Calculated properties

| compound | space group | system | method | remark | charge-state transition level (+3/+2) referenced to the VBM [eV] | rate of change with pressure of ET − EV for the (+3/+2) level [meV/GPa] | d(EC − ET)/dp, +3/+2 level [meV/GPa] |
|---|---|---|---|---|---|---|---|
| monoclinic HfO2 | P21/c | F on O's site next to interstitial N, in its lowest form at each charge | DD-r2SCAN | the pair may not be bound; not checked against measurements | 2.32 | -14 | 22 |